{"compound": "adsorbate-free Si(001)-(2×1) strained biaxially by −3.0% in the surface plane", "system": "reaction N (adatom) + Si (top layer) → N (top layer) + Si (adatom) (an adatom's exchange into the top layer), A = 2.22 nm² per surface cell", "method": "HSE06-D3(BJ)//r²SCAN+rVV10", "remark": "not checked against measurements", "activation barrier [eV]": 1.05, "reverse activation energy [eV]": 0.93}
{"compound": "amorphous In-Ga-Zn oxide (In:Ga:Zn = 1:3:6)", "system": "Ga atom (neighbours O at 1.85, 1.86, 1.87 and 1.91 Å; nearest metal Zn at 2.83 Å; 4.55 Å from the defect) at an O vacancy (charge +1; the missing O was bonded to 1 In, 1 Ga and 2 Zn; nearest metals Zn at 1.8 Å, Zn at 1.9 Å, Ga at 2.3 Å, In at 2.5 Å and Zn at 2.8 Å)", "method": "r2SCAN", "remark": "not checked against measurements; a learned potential made the glass; this method's Ga and In couplings were 30 to 70% too small in two measured radicals; the isotropic part lacks core polarization; this form is never the stable one in HSE06", "A_iso(⁶⁹Ga) [MHz]": 48.0, "⁶⁹Ga principal hyperfine coupling (smallest in magnitude) [MHz]": 46.2, "⁶⁹Ga HFC tensor principal value of intermediate magnitude [MHz]": 46.5, "⁶⁹Ga HFC tensor principal value of greatest magnitude [MHz]": 51.2}
{"compound": "Ag", "method": "PBEsol + Boltzmann transport", "electron mean free path at 295 K, ρλ/ρ_ph [nm]": 52.4, "current-weighted average mean free path of electrons at 295 K [nm]": 53.9}
{"compound": "gas-phase dissociative ionization e⁻ + GaMe2(OSiMe3) → GaMe(OSiMe3)⁺ + CH3 + 2 e⁻", "method": "ωB97M-V//ωB97X-D3(BJ)", "remark": "not checked against measurements", "thermochemical threshold E_th(0 K) [eV]": 9.48}